Computed values

Formula	Symmetry	Case	Method	Remark	Result
InAlCO	P3m1	(11-20) surface, 6.8 Å film	GGA-PBE	doubtful: it includes the strain energy of another functional's geometry	E_surf 1.1 J m-2
trigonal Ga5InP6	P3m1, no. 156	substitutional Cd impurity at the Ga site (site 3 of 5), substitution level 1/15	GGA-PBEsol	-	calculated largest gap near EF 0.779 eV; calculated E_LUMO − E_HOMO 0.000 eV
cubic GaAlNb6	Pm-3, no. 200	-	PET-OMAD-S (machine-learned potential)	-	average volume per atom 17 A^3/atom
monoclinic Nb2Hf3C5	C2/m, no. 12	neutral Nb vacancy, 30-atom supercell	GGA-PBEsol	doubtful: it relaxed to a cell whose proportions differ from the given one's by over 8%	near-Fermi-level density of states (DOS, window half-width ≈ 0.4 eV) 0.311 states/eV per atom
germanium(II) sulfide	-	two-dimensional (2D) nanosheet	LAK	-	ionisation energy 5.2 eV
monoclinic Bi3SbTe6	Cm, no. 8	two-dimensional (2D) nanosheet, 2 monolayers	rVV10	doubtful	ionisation energy 5.2 eV
trigonal Sc3In3Ga2BAl3N12	P3, no. 143	-	BLYP	doubtful: it includes the strain energy of another functional's geometry	E_f -1.0 eV/atom
Rb4HCl3	P4/mmm	(110) surface, 12.9 Å film	GGA-PBE	doubtful: it includes the strain energy of another functional's geometry	E_surf 0.1 J m-2
monoclinic SnSi2CGe2	Cm, no. 8	-	r²SCAN	-	lattice parameter a 16.66 Å; lattice parameter b 3.732 Å; c 7.607 Å; conventional unit cell angle β 103.0 °
SnSiSSe3	-	two-dimensional (2D) nanosheet	HSE03	doubtful	electron affinity 5.6 eV
(0 1 0)-oriented orthorhombic Ni3Pd2Co surface	Amm2, no. 38	t_film = 7.5 Å	r²SCAN	doubtful: it includes the strain energy of another functional's geometry	E_surf 2.0 J m-2
Zn4MgS5	-	(11-20) thin film, with a thickness of about 8 Å, orientation given in the ordered crystal's own axes	GGA-PBEsol	-	calculated min. direct gap 2.540 eV